DFT results

compound & system & functional & remark & result \\
\hline
V_Ge near the SiO$_2$/Si$_{0.5}$Ge$_{0.5}$(001) interface with Si$_{0.5}$Ge$_{0.5}$ coherently strained to Si & Si$_{0.5}$Ge$_{0.5}$ side of interface 2, d = 9.1 Å, NN = 2 Ge + 2 Si & HISS & one site in one model; a nearby site is lower; a lower state of another sort isn't counted; not converged with the cell's size; the same calculation in HSE06 missed its lab check & transition level above valence band of Si0.5Ge0.5 (-1/-2) 0.81 eV \\
Si vacancy with added H near the interface of pseudomorphic Si0.5Ge0.5 on Si(001) & Si side of interface 1, d = 3.4 Å & r²SCAN & one site in one model; the same calculation in HSE06 missed its lab check & transition level above valence band of Si0.5Ge0.5 (0/-1) 0.09 eV \\